Simulation summary

Task: estimate the r2SCAN meta-GGA result for Hf1 Se3 Zn1 [#148] (at 6 GPa).
Answer: calculated VBM–CBM gap 0.93 eV

Task: estimate the HSEsol result for a freestanding sheet of In1 Si1 Te3 (+3% in-plane biaxial strain).
Answer: calculated VBM–CBM gap 1.36 eV

Q: What does AM05 give for MgCd2HgTe4 [P3m1] (P3m1 order with 10% unlike pairs)?
A: The calculated VBM–CBM gap is 0.34 eV.

Q: What does TPSS give for Ag2 Al7 Ca2 La1 [#166]?
A: The calculated VBM–CBM gap is 0.00 eV.